Simulation summary

Q: What does GGA-PBE give for IrPt3Si4 (I4mm, #107)?
A: The computed band gap is 0.00 eV.

Q: What does vdW-DF2 give for TiTa3O8 (P2/m)?
A: The computed band gap is 0.00 eV.

Q: What does PBEsol+D3(BJ) give for InGa3Se3S (P3m1) (at 4.5 GPa)?
A: The volume is 21.5 Å³ per atom.

Task: estimate the revTPSS result for Pb2CGe (P3m1) (remark: doubtful: it includes the strain energy of another functional's geometry).
Answer: formation energy 1.05 eV per atom